r²SCAN gives In<sub>2</sub>BaGe<sub>2</sub> [No. 164] a volume-normalized absorption cross section of a small nanosphere in water (400–700 nm) of 9.2 μm²/μm³ and a volume-normalized absorption cross section of a small nanosphere in water (700–1350 nm) of 2.7 μm²/μm³. r²SCAN predicts that AuAg<sub>3</sub>La<sub>2</sub> [No. 25] has a volume-normalized absorption cross section of a small nanosphere in water (400–700 nm) of 36 μm²/μm³ and a volume-normalized absorption cross section of a small nanosphere in water (700–1350 nm) of 3.8 μm²/μm³. r²SCAN gives Sc11Cu4Al9 [Cmmm] a volume-normalized absorption cross section of a small nanosphere in water (400–700 nm) of 16 μm²/μm³ and a volume-normalized absorption cross section of a small nanosphere in water (700–1350 nm) of 5.2 μm²/μm³. r²SCAN gives Sr3Ni2Cu4P6 [Immm] a volume-normalized absorption cross section of a small nanosphere in water (400–700 nm) of 23 μm²/μm³ and a volume-normalized absorption cross section of a small nanosphere in water (700–1350 nm) of 10 μm²/μm³. r²SCAN gives SnAu<sub>2</sub>MgBa [No. 119] a volume-normalized absorption cross section of a small nanosphere in water (400–700 nm) of 20 μm²/μm³ and a volume-normalized absorption cross section of a small nanosphere in water (700–1350 nm) of 5.3 μm²/μm³. r²SCAN gives YLa<sub>2</sub>S<sub>3</sub> [No. 164] a volume-normalized absorption cross section of a small nanosphere in water (400–700 nm) of 54 μm²/μm³ and a volume-normalized absorption cross section of a small nanosphere in water (700–1350 nm) of 6.9 μm²/μm³. r²SCAN gives In<sub>3</sub>Ni<sub>2</sub>Sr<sub>3</sub> [No. 63] a volume-normalized absorption cross section of a small nanosphere in water (400–700 nm) of 29 μm²/μm³ and a volume-normalized absorption cross section of a small nanosphere in water (700–1350 nm) of 6.8 μm²/μm³. r²SCAN predicts that Sn<sub>4</sub>PdRh<sub>3</sub>La<sub>2</sub> [No. 115] has a volume-normalized absorption cross section of a small nanosphere in water (400–700 nm) of 24 μm²/μm³ and a volume-normalized absorption cross section of a small nanosphere in water (700–1350 nm) of 7.9 μm²/μm³.